Simulation summary

MoO₃, two-dimensional structure by LDA -> valence band maximum below the vacuum level 8.7 eV
GaTe, two-dimensional structure, under an in-plane biaxial strain of +0.75% by PBE -> valence band maximum below the vacuum level 5.3 eV
PbPTe₃, two-dimensional structure by r²SCAN -> valence band maximum below the vacuum level 5.4 eV
BiAsSe2Te, sheet by PBE -> valence band maximum below the vacuum level 5.6 eV